DFT results

Interstitial Hf in monoclinic HfO2 in P21/c (net spin 0 μB at charge 0 and 1 μB at charge -1) was studied in HISS (remark: this method missed its lab check), where its transition level ε(−1/0) measured from the VBM equals 5.92 eV and its transition level ε(−1/0) measured down from the CBM equals 0.66 eV.